Computed values

- AlB2-type NbB2 (P6/mmm): WC D(E) averaged from about 0.4 eV below to about 0.4 eV above EF 0.348 states/eV per atom